Simulation summary

When I6 Rb2 Th1 (Fm-3m) is calculated with PBEsol, harmonic, the lowest zone-centre optic phonon wavenumber calculated with PBEsol (negative when imaginary) is -24 cm^-1, the PBEsol maximum zone-center phonon frequency without the nonanalytic term is 152 cm^-1, the minimum phonon wavenumber over wave vectors that double the unit cell (DFT-PBEsol, negative when imaginary) is -24 cm^-1, the largest imaginary phonon frequency from PBEsol (shown as negative, 0 if none) is -24 cm^-1 and the ω_max (PBEsol phonons) is 169 cm^-1. When Cl1 I1 Li2 (P-4m2) is calculated with PBEsol, harmonic, the lowest zone-centre optic phonon wavenumber calculated with PBEsol (negative when imaginary) is 79 cm^-1, the PBEsol maximum zone-center phonon frequency without the nonanalytic term is 335 cm^-1, the minimum phonon wavenumber over wave vectors that double the unit cell (DFT-PBEsol, negative when imaginary) is 19 cm^-1, the largest imaginary phonon frequency from PBEsol (shown as negative, 0 if none) is 0 cm^-1, the ω_max (PBEsol phonons) is 377 cm^-1 and the mean vibrational frequency calculated with the PBEsol functional is 192 cm^-1. When Cs1 In1 S6 Sn2 (P-31m) is calculated with PBEsol, harmonic, the lowest zone-centre optic phonon wavenumber calculated with PBEsol (negative when imaginary) is 34 cm^-1, the PBEsol maximum zone-center phonon frequency without the nonanalytic term is 325 cm^-1, the minimum phonon wavenumber over wave vectors that double the unit cell (DFT-PBEsol, negative when imaginary) is 16 cm^-1, the largest imaginary phonon frequency from PBEsol (shown as negative, 0 if none) is 0 cm^-1, the ω_max (PBEsol phonons) is 340 cm^-1 and the mean vibrational frequency calculated with the PBEsol functional is 182 cm^-1. We ran PBEsol, harmonic on Nd1 Sb1 Te1 (P4/nmm) and found that its lowest zone-centre optic phonon wavenumber calculated with PBEsol (negative when imaginary) is 47 cm^-1, its PBEsol maximum zone-center phonon frequency without the nonanalytic term is 142 cm^-1, its minimum phonon wavenumber over wave vectors that double the unit cell (DFT-PBEsol, negative when imaginary) is 30 cm^-1, its largest imaginary phonon frequency from PBEsol (shown as negative, 0 if none) is 0 cm^-1, its ω_max (PBEsol phonons) is 147 cm^-1 and its mean vibrational frequency calculated with the PBEsol functional is 105 cm^-1. We ran PBEsol, harmonic on uranyl chloride (UO2Cl2) (C2/m) and found that its lowest zone-centre optic phonon wavenumber calculated with PBEsol (negative when imaginary) is 6 cm^-1, its PBEsol maximum zone-center phonon frequency without the nonanalytic term is 980 cm^-1, its minimum phonon wavenumber over wave vectors that double the unit cell (DFT-PBEsol, negative when imaginary) is 1 cm^-1, its largest imaginary phonon frequency from PBEsol (shown as negative, 0 if none) is 0 cm^-1, its ω_max (PBEsol phonons) is 992 cm^-1 and its mean vibrational frequency calculated with the PBEsol functional is 254 cm^-1. We ran PBEsol, harmonic on Ag1 Ca2 Se4 Y1 (I4/mmm) (element: Ag) and found that its lowest zone-centre optic phonon wavenumber calculated with PBEsol (negative when imaginary) is -31 cm^-1, its PBEsol maximum zone-center phonon frequency without the nonanalytic term is 222 cm^-1, its minimum phonon wavenumber over wave vectors that double the unit cell (DFT-PBEsol, negative when imaginary) is -54 cm^-1, its largest imaginary phonon frequency from PBEsol (shown as negative, 0 if none) is -54 cm^-1 and its ω_max (PBEsol phonons) is 252 cm^-1. We ran PBEsol, harmonic on Ac3 Ge4 Pt4 (C2/m) and found that its lowest zone-centre optic phonon wavenumber calculated with PBEsol (negative when imaginary) is 36 cm^-1, its PBEsol maximum zone-center phonon frequency without the nonanalytic term is 220 cm^-1, its minimum phonon wavenumber over wave vectors that double the unit cell (DFT-PBEsol, negative when imaginary) is -41 cm^-1, its largest imaginary phonon frequency from PBEsol (shown as negative, 0 if none) is -41 cm^-1 and its ω_max (PBEsol phonons) is 224 cm^-1. We ran PBEsol, harmonic on strontium hafnate (SrHfO3) (Imma) and found that its lowest zone-centre optic phonon wavenumber calculated with PBEsol (negative when imaginary) is 74 cm^-1, its PBEsol maximum zone-center phonon frequency without the nonanalytic term is 808 cm^-1, its minimum phonon wavenumber over wave vectors that double the unit cell (DFT-PBEsol, negative when imaginary) is -66 cm^-1, its largest imaginary phonon frequency from PBEsol (shown as negative, 0 if none) is -66 cm^-1 and its ω_max (PBEsol phonons) is 809 cm^-1. We ran PBEsol, harmonic on Cs2ThI4Cl2 (I4/mmm) and found that its lowest zone-centre optic phonon wavenumber calculated with PBEsol (negative when imaginary) is -26 cm^-1, its PBEsol maximum zone-center phonon frequency without the nonanalytic term is 283 cm^-1, its minimum phonon wavenumber over wave vectors that double the unit cell (DFT-PBEsol, negative when imaginary) is -9 cm^-1, its largest imaginary phonon frequency from PBEsol (shown as negative, 0 if none) is -26 cm^-1 and its ω_max (PBEsol phonons) is 303 cm^-1. When H6 Tc1 Zr2 (I4/mmm) is calculated with PBEsol, harmonic, the lowest zone-centre optic phonon wavenumber calculated with PBEsol (negative when imaginary) is 132 cm^-1, the PBEsol maximum zone-center phonon frequency without the nonanalytic term is 1364 cm^-1, the minimum phonon wavenumber over wave vectors that double the unit cell (DFT-PBEsol, negative when imaginary) is 72 cm^-1, the largest imaginary phonon frequency from PBEsol (shown as negative, 0 if none) is 0 cm^-1, the ω_max (PBEsol phonons) is 1379 cm^-1 and the mean vibrational frequency calculated with the PBEsol functional is 851 cm^-1. We ran PBEsol, harmonic on Ag1 As1 Ba1 (P63/mmc) (element: Ba) and found that its lowest zone-centre optic phonon wavenumber calculated with PBEsol (negative when imaginary) is 65 cm^-1, its PBEsol maximum zone-center phonon frequency without the nonanalytic term is 168 cm^-1, its minimum phonon wavenumber over wave vectors that double the unit cell (DFT-PBEsol, negative when imaginary) is 37 cm^-1, its largest imaginary phonon frequency from PBEsol (shown as negative, 0 if none) is 0 cm^-1, its ω_max (PBEsol phonons) is 194 cm^-1 and its mean vibrational frequency calculated with the PBEsol functional is 103 cm^-1. When cubic perovskite cesium calcium fluoride (Pm-3m) is calculated with PBEsol, harmonic, the lowest zone-centre optic phonon wavenumber calculated with PBEsol (negative when imaginary) is 85 cm^-1, the PBEsol maximum zone-center phonon frequency without the nonanalytic term is 359 cm^-1, the minimum phonon wavenumber over wave vectors that double the unit cell (DFT-PBEsol, negative when imaginary) is 55 cm^-1, the largest imaginary phonon frequency from PBEsol (shown as negative, 0 if none) is 0 cm^-1, the ω_max (PBEsol phonons) is 446 cm^-1 and the mean vibrational frequency calculated with the PBEsol functional is 185 cm^-1. When lithium orthoniobate (Li3NbO4) (P63mc) is calculated with PBEsol, harmonic, the lowest zone-centre optic phonon wavenumber calculated with PBEsol (negative when imaginary) is 103 cm^-1, the PBEsol maximum zone-center phonon frequency without the nonanalytic term is 814 cm^-1, the minimum phonon wavenumber over wave vectors that double the unit cell (DFT-PBEsol, negative when imaginary) is 70 cm^-1, the largest imaginary phonon frequency from PBEsol (shown as negative, 0 if none) is 0 cm^-1, the ω_max (PBEsol phonons) is 846 cm^-1 and the mean vibrational frequency calculated with the PBEsol functional is 397 cm^-1. When Au1 Se4 Ta1 Tl2 (C2) is calculated with PBEsol, harmonic, the lowest zone-centre optic phonon wavenumber calculated with PBEsol (negative when imaginary) is 16 cm^-1, the PBEsol maximum zone-center phonon frequency without the nonanalytic term is 267 cm^-1, the minimum phonon wavenumber over wave vectors that double the unit cell (DFT-PBEsol, negative when imaginary) is -10 cm^-1, the largest imaginary phonon frequency from PBEsol (shown as negative, 0 if none) is -10 cm^-1 and the ω_max (PBEsol phonons) is 273 cm^-1. We ran PBEsol, harmonic on LiRhTiO4 (Imma) and found that its lowest zone-centre optic phonon wavenumber calculated with PBEsol (negative when imaginary) is -191 cm^-1, its PBEsol maximum zone-center phonon frequency without the nonanalytic term is 596 cm^-1, its minimum phonon wavenumber over wave vectors that double the unit cell (DFT-PBEsol, negative when imaginary) is -179 cm^-1, its largest imaginary phonon frequency from PBEsol (shown as negative, 0 if none) is -191 cm^-1 and its ω_max (PBEsol phonons) is 651 cm^-1. When CsPd2AuSe4 (Cmmm) (element: Cs) is calculated with PBEsol, harmonic, the lowest zone-centre optic phonon wavenumber calculated with PBEsol (negative when imaginary) is -10 cm^-1, the PBEsol maximum zone-center phonon frequency without the nonanalytic term is 261 cm^-1, the minimum phonon wavenumber over wave vectors that double the unit cell (DFT-PBEsol, negative when imaginary) is -17 cm^-1, the largest imaginary phonon frequency from PBEsol (shown as negative, 0 if none) is -17 cm^-1 and the ω_max (PBEsol phonons) is 262 cm^-1. We ran PBEsol, harmonic on Cs1 Pa1 Se3 (Pm-3m) (element: Cs) and found that its lowest zone-centre optic phonon wavenumber calculated with PBEsol (negative when imaginary) is 53 cm^-1, its PBEsol maximum zone-center phonon frequency without the nonanalytic term is 187 cm^-1, its minimum phonon wavenumber over wave vectors that double the unit cell (DFT-PBEsol, negative when imaginary) is 27 cm^-1, its largest imaginary phonon frequency from PBEsol (shown as negative, 0 if none) is 0 cm^-1, its ω_max (PBEsol phonons) is 259 cm^-1 and its mean vibrational frequency calculated with the PBEsol functional is 96 cm^-1. When H6 Ni2 Sc1 (P6/mmm) is calculated with PBEsol, harmonic, the lowest zone-centre optic phonon wavenumber calculated with PBEsol (negative when imaginary) is 131 cm^-1, the PBEsol maximum zone-center phonon frequency without the nonanalytic term is 1486 cm^-1, the minimum phonon wavenumber over wave vectors that double the unit cell (DFT-PBEsol, negative when imaginary) is 76 cm^-1, the largest imaginary phonon frequency from PBEsol (shown as negative, 0 if none) is 0 cm^-1, the ω_max (PBEsol phonons) is 1508 cm^-1 and the mean vibrational frequency calculated with the PBEsol functional is 808 cm^-1. When Cd2 Cs1 Lu1 Te4 (P3m1) is calculated with PBEsol, harmonic, the lowest zone-centre optic phonon wavenumber calculated with PBEsol (negative when imaginary) is 21 cm^-1, the PBEsol maximum zone-center phonon frequency without the nonanalytic term is 163 cm^-1, the minimum phonon wavenumber over wave vectors that double the unit cell (DFT-PBEsol, negative when imaginary) is 13 cm^-1, the largest imaginary phonon frequency from PBEsol (shown as negative, 0 if none) is 0 cm^-1, the ω_max (PBEsol phonons) is 169 cm^-1 and the mean vibrational frequency calculated with the PBEsol functional is 91 cm^-1. We ran PBEsol, harmonic on Sn1 Te5 Tl2 (I4/mcm) (element: Tl) and found that its lowest zone-centre optic phonon wavenumber calculated with PBEsol (negative when imaginary) is 18 cm^-1, its PBEsol maximum zone-center phonon frequency without the nonanalytic term is 176 cm^-1, its minimum phonon wavenumber over wave vectors that double the unit cell (DFT-PBEsol, negative when imaginary) is 11 cm^-1, its largest imaginary phonon frequency from PBEsol (shown as negative, 0 if none) is 0 cm^-1, its ω_max (PBEsol phonons) is 176 cm^-1 and its mean vibrational frequency calculated with the PBEsol functional is 74 cm^-1. When Be3 K1 Na2 Sb3 (P-62m) (element: Na) is calculated with PBEsol, harmonic, the lowest zone-centre optic phonon wavenumber calculated with PBEsol (negative when imaginary) is 49 cm^-1, the PBEsol maximum zone-center phonon frequency without the nonanalytic term is 535 cm^-1, the minimum phonon wavenumber over wave vectors that double the unit cell (DFT-PBEsol, negative when imaginary) is 23 cm^-1, the largest imaginary phonon frequency from PBEsol (shown as negative, 0 if none) is 0 cm^-1, the ω_max (PBEsol phonons) is 560 cm^-1 and the mean vibrational frequency calculated with the PBEsol functional is 214 cm^-1. We ran PBEsol, harmonic on K2LaS4Cl (I-42d) and found that its lowest zone-centre optic phonon wavenumber calculated with PBEsol (negative when imaginary) is 41 cm^-1, its PBEsol maximum zone-center phonon frequency without the nonanalytic term is 461 cm^-1, its minimum phonon wavenumber over wave vectors that double the unit cell (DFT-PBEsol, negative when imaginary) is 30 cm^-1, its largest imaginary phonon frequency from PBEsol (shown as negative, 0 if none) is 0 cm^-1, its ω_max (PBEsol phonons) is 461 cm^-1 and its mean vibrational frequency calculated with the PBEsol functional is 163 cm^-1. We ran PBEsol, harmonic on calcium zirconium borate (CaZr(BO3)2) (R-3c) and found that its lowest zone-centre optic phonon wavenumber calculated with PBEsol (negative when imaginary) is 56 cm^-1, its PBEsol maximum zone-center phonon frequency without the nonanalytic term is 1227 cm^-1, its minimum phonon wavenumber over wave vectors that double the unit cell (DFT-PBEsol, negative when imaginary) is 39 cm^-1, its largest imaginary phonon frequency from PBEsol (shown as negative, 0 if none) is 0 cm^-1, its ω_max (PBEsol phonons) is 1370 cm^-1 and its mean vibrational frequency calculated with the PBEsol functional is 503 cm^-1. When C2 Ca1 O6 Zn1 (R32) is calculated with PBEsol, harmonic, the lowest zone-centre optic phonon wavenumber calculated with PBEsol (negative when imaginary) is 100 cm^-1, the PBEsol maximum zone-center phonon frequency without the nonanalytic term is 1422 cm^-1, the minimum phonon wavenumber over wave vectors that double the unit cell (DFT-PBEsol, negative when imaginary) is -10 cm^-1, the largest imaginary phonon frequency from PBEsol (shown as negative, 0 if none) is -30 cm^-1 and the ω_max (PBEsol phonons) is 1542 cm^-1.